P6₃/mmc AuSn(10-11) on Fm-3m HfO₂(111) was studied in r2SCAN+rVV10 with HSE06 band edges (remark: this method failed a lab check: a barrier's change between two metals on one substrate), where its electron injection barrier equals 1.68 eV and its hole injection barrier equals 3.75 eV. Within r2SCAN with hybrid band edges, a film of amorphous La₀.₈Nb₀.₂O₁.₇ on monolayer WS₂ (remark: a learned potential made the glass; this method failed its lab check) is found to have a CBO (insulator − the semiconductor) of 3.035 eV and a VBO (semiconductor − the insulator) of 0.305 eV. Within r2SCAN with HSE06 band edges, the Hf₅Si₃/ZnO(10-10) metal-semiconductor junction (remark: this method failed its lab check) is found to have an electron injection barrier of -0.39 eV and a hole injection barrier of 2.89 eV. Within r2SCAN with HSE06 band edges, the RhSn₂/ZnO(10-10) metal-semiconductor junction (remark: this method failed its lab check) is found to have an electron injection barrier of 0.11 eV and a hole injection barrier of 2.39 eV.